DFT results

At the HSE06 level, 6H-SiC in P63mc (at 7.5 GPa) shows a calculated smallest direct gap of 4.162 eV. When SiC (3C, F-43m) at ambient pressure is measured, the smallest direct gap is 6.0 eV (298 K).
According to HSE06, Ga3In2As4Sb in R3m (-2% (0001) biaxial strain) has a volume of 26 Å³ per atom.
At the LDA level, BiNaTe2 in R-3m shows a volume of 31 Å³ per atom.
At the r2SCAN level, AgPd5Si in P4/mmm shows a lattice constant a of 3.948 Å, a lattice constant c of 6.916 Å, a density of 10.29 g/cm³ and a mean distance to the nearest neighbour of 2.528 Å.
At the r2SCAN level, ReO3-type calcium zirconium hexafluoride (+1.6% (001) biaxial strain) shows an energy relative to the unstrained cell of 4.910 meV/atom and a mean in-plane stress, positive in tension of 2.399 GPa.
At the revM06 level, Sc2Ca2O5 in C2/m shows a calculated band gap of 7.0 eV.
At the LDA level, NiAs-type TiSe in P63/mmc (+2% biaxial strain in the (11-20) plane) shows a density of states within about 0.2 eV of the Fermi level of 0.625 states/eV per atom, an energy relative to the unstrained cell of 9.913 meV/atom and a mean in-plane stress, positive in tension of 5.050 GPa.
According to vdW-DF-cx, Ag2Pt3Sr in P6/mmm has a volume of 19 Å³ per atom.
At the mBJ level, AlB2N2P in I-4m2 (-3% [110] uniaxial strain) shows a calculated smallest direct gap of 2.128 eV.
According to PET-OMat-S (machine-learned potential), GaIn3As3Sb in R3m has an elastic constant C44 of 22.66 GPa, a Poisson's ratio (Hill average) of 0.268, a Vickers hardness (empirical estimate) of 3.913 GPa, a longitudinal speed of sound in a polycrystal of 3.926 km/s, a transverse speed of sound in a polycrystal of 2.209 km/s and an elastic Debye temperature of 236.2 K.
At the PBEsol level, ScCaSb in P4/nmm (remark: doubtful) shows a resistivity at 300 K of 83 μΩ cm.
According to HSE06, MgMnC2O6 in R-3 has a largest spin moment on one atom of 4.510 μB.
At the HSE06 level, CuRu4Ta3 in Pmmm (+4.5% axial strain along [001] at fixed cross-section) (remark: without LO-TO splitting) shows a top optical phonon of 221 cm⁻¹.
According to r2SCAN, Cu2CdSnTe4 in I-42m (+0.8% uniaxial strain along [001]) has a lattice constant a of 6.235 Å, a lattice constant c of 12.47 Å, a density of 5.950 g/cm³, a mean distance to the nearest neighbour of 2.646 Å, a shortest distance from Te to its first shell of neighbours of 2.587 Å and a longest distance from Te to its first shell of neighbours of 2.840 Å. When unstrained Cu2CdSnTe4 (tetragonal, I-42m) is measured, a = 6.198, c = 12.256 Å and the density is 6.1318 g/cm³ (calculated from lattice parameters, X-ray diffraction).
According to HSE06, Ga3CuAs2Se2 in P-4m2 has an energy of formation of -0.5 eV per atom.
At the OFR2 level, CeIrGa3 in Fmm2 shows a volume of 19 Å³ per atom.
At the PET-MAD-S 1.6+D3(BJ) (machine-learned potential) level, HgZnSe2 in P-4m2 shows a volume of 26 Å³ per atom.
According to PBEsol, Nb2Mo3 in I4/mmm has a resistivity times mean free path, ρλ (in the basal plane) of 7.476 10⁻¹⁶ Ω m², a resistivity times mean free path, ρλ (along c) of 8.886 10⁻¹⁶ Ω m², a Poisson's ratio (Hill average) of 0.324, a longitudinal speed of sound in a polycrystal of 6.144 km/s, a transverse speed of sound in a polycrystal of 3.138 km/s and an elastic Debye temperature of 414.4 K. In experiments on Nb0.4Mo0.6 (alloy, bcc, Im-3m), the Debye temperature is 429.4 K (calorimetric).
At the PBEsol level, CuHfGe in P-6m2 (remark: doubtful: it relaxed to a cell whose proportions differ from the given one's by over 8%) shows an energy of formation of -0.5 eV per atom.
According to HSE06, Cu2HgSrAs2 in P-3m1 has a lowest optical phonon at the zone centre (negative if imaginary) of 58.24 cm⁻¹.
At the PBEsol level, SnTiScN in P-3m1 shows an energy of formation of -1.3 eV per atom.
At the r2SCAN level, Ni2CoGe3 in P4/mmm (remark: without LO-TO splitting) shows a top optical phonon of 218 cm⁻¹.
According to evGW0@r2SCAN, Zr2TiHfO8 in C222 has a calculated smallest direct gap of 5.400 eV.
At the PBEsol level, BaSi6N8O in Imm2 (-2.4% (001) biaxial strain) shows a volume of 12 Å³ per atom.